Simulation summary

Q: What does PBEsol give for Zn3Fe3Sc6B2C (C2/m) (remark: doubtful: the cell and its end members may not have kept one structure)?
A: The mixing energy relative to Sc2FeZnC and Sc2FeZnB in the P4/mmm structure is -0.317 meV atom⁻¹.